First-principles data

RPBE run on NiYBC [P4/nmm], (111)-oriented surface, slab: large finished: DFT (RPBE) adsorption energy for O* = -0.832 eV
RPBE run on Hf4CdC3 [P63/mmc], (0001) surface finished: DFT (RPBE) adsorption energy for O* = -3.238 eV